ScAlN2 (I41/amd) by HSE06 → computed smallest direct gap 2.199 eV
RbSnInBr$_{4}$Cl$_{2}$ (C2, no. 5) by PBEsol → computed smallest direct gap 2.390 eV